DFT results

Ir2Ta in Cmmm / BLYP / density of states within about 0.2 eV of the Fermi energy: 0.501 states/eV per atom
GePt2SrZn, (100)-oriented film, film thickness ~9 Å, plane indexed on the ordered lattice, Ni replacing the outermost Pt atoms / DFT (PBEsol) (remark: doubtful) / density of states within about 0.2 eV of the Fermi energy: 0.506 states/eV per atom
AlCaMgZn2 in I-4m2 / MVS / density of states within about 0.2 eV of the Fermi energy: 0.450 states/eV per atom
CoFe2Ge(110) surface in F-43m, slab thickness = 4.0 Å / DFT (LDA) (remark: doubtful) / density of states within about 0.2 eV of the Fermi energy: 1.084 states/eV per atom / spin polarization near EF: -44.52 %
CrN5Nb4(100) surface in I4/m, slab thickness = 13.7 Å / DFT (PBEsol) / density of states within about 0.2 eV of the Fermi energy: 0.456 states/eV per atom / spin polarization near EF: 5.48 % / largest local spin magnetic moment μ_spin: 1.476 μB
Co2Cu4NiPt(11-20) surface in P3m1, slab thickness = 5.1 Å / hybrid DFT (HSE06) / density of states within about 0.2 eV of the Fermi energy: 0.247 states/eV per atom / spin polarization near EF: 3.81 % / largest local spin magnetic moment μ_spin: 2.069 μB
PPd2(111) surface in Fm-3m, slab thickness = 13.0 Å / r²SCAN+D3(BJ)-ATM (remark: doubtful) / density of states within about 0.2 eV of the Fermi energy: 0.599 states/eV per atom
Mo5Ta4Ti(101) surface in P4/mmm, slab thickness = 9.4 Å / HSE03 (remark: doubtful) / density of states within about 0.2 eV of the Fermi energy: 0.730 states/eV per atom